compound & system & functional & Bader net atomic charge (NAC) of Zn [e] & overall QTAIM (Bader) charge of the ligands [e] & outward displacement of the Zn atom [Å] & shortest bond length between the Zn atom and the surface [Å] & number of bonds still linking the Zn atom to the surface \\
\hline
ZnF$_{2}$ (110) with one ZnF$_{2}$ unit added & added Zn atom (originally bonded to 5 F) carrying 2 Me2amd (the surface has 2 F fewer; Me2amd = N,N'-dimethylacetamidinate), 1.65 nm² cell & r2SCAN+rVV10 & 1.27 & -0.86 & 0.27 & 1.98 & 2 \\